Simulation summary

When HfO2(101) (P4_2/nmc) covered by Co2FeAl(111) (Fm-3m) is calculated with r2SCAN+rVV10 (remark: this method failed a lab check: work of separation), the work of separation per unit area is 1.66 J/m².